Calculated properties

r²SCAN predicts that ZnRh7 (Fm-3m) has a formation energy of -0.09 eV per atom.
EAM (force field) gives Co$_2$Ni$_7$ (P$\bar{3}$1m) a volume of 11.0 Å³ per atom.